C substituting for Si at the (101) twin boundary in C54 TiSi2, one solute atom per 0.80 nm², with a the shortest axis and c the longest by DFT-PBEsol (remark: not checked against measurements; the solute relaxes over 1 Å off that site) => segregation energy from its most stable form, off the lattice sites beside an empty Si site, in bulk TiSi2 (negative if bound) (most stable site) -1.52 eV